{"formula": "Mo3Si", "sg": "Pm-3n, cubic", "case": "dissolved Bi, rich limits set by the pure elements or spontaneous vacancies, ignoring other compounds", "xc": "PBEsol on r2SCAN geometries", "remark": "the same calculation in r2SCAN missed its lab check; this route is in doubt", "equilibrium Ea for Mo-vacancy-assisted diffusion from the ground-state site, Mo-rich [eV]": 6.49, "activation energy for Mo-vacancy-mediated diffusion at equilibrium under Si-rich conditions, referenced to the most stable site [eV]": 4.02}
{"formula": "MoN", "sg": "Pnma, orthorhombic", "case": "dissolved Sc, rich limits set by the pure elements or spontaneous vacancies, ignoring other compounds", "xc": "PBEsol on r2SCAN geometries", "remark": "the same calculation in r2SCAN missed its lab check; the perfect host can distort, which makes this less sure; this route is in doubt", "equilibrium Ea for Mo-vacancy-assisted diffusion from the ground-state site, Mo-rich [eV]": 3.92, "activation energy for Mo-vacancy-mediated diffusion at equilibrium under N-rich conditions, referenced to the most stable site [eV]": 2.85}